Calculated properties

formula; symmetry; functional; low-frequency dielectric constant used as input to AMSET; effective polar optical phonon energy [meV]
Cd3Zn2TeSe4; Imm2; phonons at Γ and the response to a field (r2SCAN+rVV10); 10.2; 26